First-principles data

DFT-r2SCAN run on MgFeRh14 (P4/mmm) finished: maximum sphere-projected spin moment = 3.41 μB